Computed values

We ran v2-sregTM on the (11-20) surface of BaYPt2P2 (P-3m1) (6.2 Å film) and found that its N(E) within ~0.2 eV of E_F is 0.802 states/eV per atom.
We ran r2SCAN on a (10-10) slab of Al3 Hf2 Ir1 (P63/mmc) (13.5 Å thick layer) and found that its N(E) within ~0.2 eV of E_F is 0.775 states/eV per atom.
When perovskite RbUO3 is calculated with PBEsol, the magnetic moment is 0.2 Bohr magnetons per atom.
When Ge1 In1 Te3 (P21/m) is calculated with LDA (remark: without LO-TO splitting), the highest-frequency Γ mode without LO–TO splitting is 192 cm⁻¹.
We ran PBEsol on a (11-20) slab of Al5 P2 Sb3 (R3m) (8.3 Å thick layer) and found that its ionization energy is 5.1 eV.
When a (100) slab of Al4 As1 Ga1 P4 (Imm2) (3.9 Å thick layer) is calculated with HSE06, the calculated minimum direct band gap is 2.951 eV.
We ran PET-MAD-S 1.6 (machine-learned potential) on Co1 N3 Ra1 (C2/m) (remark: without LO-TO splitting) and found that its highest-frequency Γ mode without LO–TO splitting is 1789 cm⁻¹.
When a (11-20) slab of Rh1 Y2 Zn6 (P-3m1) (11.1 Å thick layer) is calculated with r2SCAN, the nearest-neighbor distance averaged over all atoms is 2.609 Å, the distance between the top and bottom atomic planes of the slab is 10.78 Å and the shortest interatomic distance is 2.455 Å.
When Mo(V) (site 2 of 2) in B6 Nb1 V4 (Cmmm) (on 1 of 16 sublattice sites) is calculated with PBEsol, the N(E) within ~0.4 eV of E_F is 0.374 states/eV per atom.
When SrRuO3 (I4/mcm) is calculated with r2SCAN, the unit-cell parameter a is 5.514 Å and the lattice parameter c is 7.978 Å.
When the (10-10) surface of TiPdSi (P-62m) (3.7 Å film) is calculated with r2SCAN, the nearest-neighbor distance averaged over all atoms is 2.497 Å, the distance between the top and bottom atomic planes of the slab is 2.664 Å and the shortest interatomic distance is 2.420 Å.
When Ni2 Ta3 (I4/mmm) is calculated with SevenNet-0 (machine-learned potential), the Hill shear modulus is 39.87 GPa, the modulus of elasticity (Hill average) is 112.7 GPa, the elastic tensor component C11 is 276.9 GPa, the elastic tensor component C12 is 231.0 GPa, the elastic tensor component C13 is 194.9 GPa and the elastic tensor component C33 is 216.3 GPa.